Simulation summary

Rh-Ag-Zn compound Rh$_2$AgZn$_3$ in Cmmm, no. 65, (010) surface plane, 6.3-Å-thick slab; vdW-DF3-opt1; work function φ 5.0 eV